hexagonal Ru (ruthenium) in P63/mmc, hexagonal, defect pair of titanium and off-center chlorine, each replacing one ruthenium atom,, supercell with 96 lattice sites by PBEsol on rescaled r²SCAN geometries (remark: the same calculation in r2SCAN missed its lab check on indium's pairs in Cu and Ag; may include binding to the vacancy beside Cl) => maximum binding energy among the configurations examined (attraction positive) 0.355 eV
one Sc atom on free-standing monolayer 1H-MoTe2 with one Mo vacancy by rev-vdW-DF2 on r²SCAN+rVV10 geometries (remark: the same calculation in r2SCAN+rVV10 missed its lab check) => binding energy at the most stable site, relative to the free atom (positive = bound) 8.41 eV, saddle-point energy for passing through, measured from the free-atom limit -4.01 eV, energy at the most stable site relative to an adatom on the pristine sheet -6.70 eV, transition-state energy for passing through the sheet, relative to an adatom on the pristine sheet -2.30 eV
one Zr atom on free-standing pristine monolayer 1T-HfSe2 by HSE06+rVV10 on r²SCAN+rVV10 geometries (remark: the same calculation in r2SCAN+rVV10 missed its lab check; may not be converged) => binding energy at the most stable site, relative to the free atom (positive = bound) 4.76 eV, saddle-point energy for passing through, measured from the free-atom limit -2.62 eV
cubic Cu (copper) in Fm-3m, cubic, interstitial O paired with Co substituting for Cu, supercell with 108 lattice sites by r²SCAN (remark: not checked against measurements; a lower filling of the d orbitals may be missing) => maximum binding energy among the configurations examined (attraction positive) 0.199 eV
Al in Fm-3m, H-S pair (interstitial H and S off-centre on a vacant Al site), 108-site supercell, 4.40 Å apart, sharing 1 host neighbour, H beside 4 Al, S beside 4 Al by RPBE on rescaled r²SCAN geometries (remark: not checked against measurements; may include binding to the vacancy beside S) => E_bind (> 0 attractive, < 0 repulsive) 0.012 eV
graphene (free-standing) with a divacancy whose 4 rim atoms are N instead of C, plus one S atom by RPBE-D3(0) on r²SCAN+rVV10 geometries (remark: barely checked against measurements) => binding energy at the most stable site (relative to the free atom, positive if bound) 1.55 eV, energy relative to an adatom on the pristine sheet, at its deepest site -0.94 eV
cubic Rh (rhodium) in Fm-3m, cubic, interstitial N paired with Cu substituting for Rh, supercell of 108 sites, pair distance 2.03 Å, 4 shared host neighbours, N with 5 neighbouring Rh by PBEsol on rescaled r²SCAN geometries (remark: not checked against measurements) => E_bind (> 0 attractive, < 0 repulsive) 0.149 eV
cubic Ir (iridium) in Fm-3m, cubic, interstitial H paired with Mn substituting for Ir, supercell of 108 sites, pair distance 3.28 Å, 3 shared host neighbours, H with 6 neighbouring Ir by r²SCAN (remark: not checked against measurements) => E_bind (> 0 attractive, < 0 repulsive) 0.050 eV